First-principles data

amorphous In-Ga mixed oxide with a molar In-to-Ga ratio of 3:1, O atom (bonded to 1 In and 2 Ga at 1.84 to 2.18 Å), defect-free, quenched sample 3 / LAK on r2SCAN geometries (remark: such values missed their lab check; a learned potential made the glass) / electric quadrupole coupling constant C_Q of the O-17 nucleus 3.55 MHz
W(N(CH3)2)* → W* + N(CH3)2* on W(110) / rev-vdW-DF2 / transition-state W–N bond length for the bond being broken 3.08 Å / ν_imag of the transition state (magnitude, slab frozen) 107 cm-1 / total net Bader charge of the adsorbed species in the TS geometry -0.56 e / zero-point energy correction to the forward activation energy -0.03 eV
formation of MoHCl2⁺ by gas-phase elimination of atomic H from the rearranged molecular ion MoH2Cl2⁺ / ωB97M-V//ωB97X-D3(BJ) (remark: not checked against measurements; a ground state's spin is unsure) / reaction energy for dissociation at 0 K 2.59 eV
the aqueous equilibrium [NiCl2(H2O)4] ⇌ [NiCl2(OH)(H2O)3]⁻ + H⁺ / PBE0-D3(BJ)/SMD//B3LYP-D4 with 12 explicit outer waters (remark: the same calculation in ωB97M-V/SMD missed its lab check; the method's mean absolute error on like measurements is 2.2 log units) / pKa (25 °C) 9.4
gas-phase dissociation GaMe(NMe2)⁻ → Ga(NMe2) + CH3⁻ / ωB97M-V//ωB97X-D3(BJ) (remark: not checked against measurements) / reaction energy for dissociation at 0 K 2.30 eV
rutile TiO2 (space group P42/mnm), vacancy of O, charge +1, spin 1/2, about Cs symmetry, nucleus: Ti with 6 O at 1.99 to 2.05 Å, with the most spin / HSE06 hybrid DFT (remark: hardly checked against measurements for such a metal; the defect's images may have set the spin's place; much of the isotropic part may be the PAW potential's error; its structure isn't quite that of the measured centre; the orbital term is left out, and may be large) / ⁴⁷Ti principal hyperfine coupling constant (smallest in magnitude) 11.4 MHz / ⁴⁷Ti hyperfine matrix eigenvalue with the second-largest absolute value 21.3 MHz / principal value of A(⁴⁷Ti) with the largest magnitude 54.9 MHz / core-polarization (CP) term of the ⁴⁷Ti contact hyperfine interaction 46.1 MHz
Ir(111)-(2×2) with 0.25 ML of O in fcc sites, C atom (bonded to 3 H and C) of intact adsorbed acetic acid, coverage 0.98 per nm² / r2SCAN+rVV10 (remark: at best metastable, as a reacted form is lower) / bonded C–H distance 1.09 Å / carbon–carbon bond length 1.49 Å / vertical position with respect to the top non-H surface atom prior to adsorption 3.2 Å
the reaction Ti(NH2)I* → Ti(NH2)* + I* on N/Ti-terminated TiN(100) / optB88-vdW//rev-vdW-DF2 (remark: this method puts whole depositions too far uphill) / reaction energy with each species adsorbed separately 1.39 eV
V_Si near the Si4O5N2/Si(001) interface, 1.8 Å into the Si from interface 2, at a site bonded to 4 Si / r2SCAN meta-GGA (remark: one site in one model; one charge is only metastable; includes a wider rearrangement of the stack; not converged with the cell's size; the same calculation in HSE06 missed its lab check) / +2/+1 CTL with respect to the VBM of Si -0.42 eV / +1/0 CTL with respect to the VBM of Si -0.21 eV / -1/-2 CTL with respect to the VBM of Si 1.00 eV
OH-terminated amorphous HfO2 (6.7 OH nm⁻²), surface O atom (bonded to 3 Hf; 3.9 Å below the adsorbate-free surface's top heavy atom) beside reacted HCl (split into Cl (on Hf) and H (on O)), coverage 0.84 per nm² / r2SCAN ΔSCF on r2SCAN+rVV10 geometries (remark: its lab check passed, but had no case like this; one small patch, and a learned potential made the glass; other products may be lower) / oxygen 1s ionisation energy referred to the adsorbate-free surface's vacuum level after calibration against a single measured line 534.24 eV / ΔE_B(O 1s) relative to the substrate line -0.10 eV / initial-state contribution to the O 1s core-level shift relative to the substrate peak -0.19 eV / O 1s final-state shift vs. the substrate line 0.09 eV
Nb on S's site in free-standing monolayer 2H-MoS2 / rev-vdW-DF2 (remark: not checked against measurements) / E_form (neutral, ref. bcc Nb and α-S) 4.25 eV
zincblende GaP, defect pair of a Zn dopant on a Ga site and an O dopant on a P site, net spin 0 μB at charge 0 and 1 μB at charge -1 / HSE06 + one-dimensional multiphonon theory (remark: one charge is never the lowest (negative U); one vibration describes it poorly; such values missed their lab check badly, and real capture can be far faster) / direct multiphonon electron capture cross-section at 300 K, charge state 0 7.8e-15 cm² / direct multiphonon electron capture cross-section at 150 K, charge state 0 9.5e-15 cm² / direct multiphonon electron capture cross-section at 450 K, charge state 0 8e-15 cm² / C_n (300 K, direct multiphonon capture, defect charge q = 0 before capture) 1.5e-07 cm³/s / E_σ for electron capture near 300 K, initial charge state q = 0 0.00 eV